{"compound": "Ag2Ga2TeS3", "space_group": "C2", "system": "(101) surface", "method": "r2SCAN+rVV10", "remark": "perhaps lowered by a distortion", "surface formation energy [J/m²]": 0.55}
{"compound": "BaCu2Al3", "space_group": "Cmcm", "method": "DFT (r2SCAN)", "plasma energy ħω_p (r2SCAN) [eV]": 3.06, "300 K resistivity of 8-nm-wide square nanowires calculated with the r²SCAN functional [μΩ·cm]": 39.4, "r2SCAN electron-phonon resistivity at 77 K in the Ziman approximation [μΩ·cm]": 3.15, "electron mean free time in the Drude model at room temperature [fs]": 24.6, "temperature coefficient of resistivity (TCR) due to electron-phonon scattering at room temperature, calculated with r2SCAN [% per K]": 0.372, "maximum-to-minimum directional resistivity ratio from the r²SCAN functional": 3.51}
{"compound": "Cu2CdGeSe3S", "space_group": "Cm", "method": "hybrid DFT (HSE06)", "calculated band gap [eV]": 1.08}
{"compound": "GaAlN2", "space_group": "P3m1", "method": "rev-vdW-DF2", "magnetization M [μ_B/atom]": 0.00}
{"compound": "Ti5VCo4", "space_group": "P4/mmm", "method": "DFT (r2SCAN)", "hyperbolic bandwidth [eV]": 0.00, "CIELAB chroma": 4, "lightness in CIE L*a*b* colour space": 76, "a* (+ red, − green)": 1, "yellowness (b*)": -3, "minimum principal-axis plasma energy ħω_p,min [eV]": 2.28}
{"compound": "Ti5FeCo6", "space_group": "Immm", "method": "DFT (r2SCAN)", "bulk modulus B [GPa]": 167}
{"compound": "Ba3Ge2N2", "space_group": "P21/m", "method": "r2SCAN+rVV10", "ρλ product [10⁻¹⁶ Ω m²]": 56.1, "resistivity–mean free path product along the most favorable axis [10⁻¹⁶ Ω m²]": 19.7, "degree of current spin polarization (negative when minority-spin dominated) [%]": 0.00}
{"compound": "Na3InO3", "space_group": "P-1", "method": "DFT (r2SCAN)", "calculated density [g cm⁻³]": 3.64, "E_hull (compound itself excluded from the hull) [meV/atom]": 58, "cohesive energy per atom [eV per atom]": 3.62}